Simulation summary

## Nb2WMo (No. 25), external pressure of 16 GPa
WC results
volume: 16 Å³ per atom

## Ga4Se3S (No. 156), (0001) in-plane biaxial strain of -3.6%
DFT (LDA) results
volume: 22 Å³ per atom